HSE06 at r2SCAN's lattice gives a vacancy of Te next to interstitial H in zinc-blende CdTe (space group F-43m) (charge +1, C2v symmetry) an average H–Cd bond length (2 bonds of the defect H, 64-site supercell, single k-point) of 1.953 angstrom.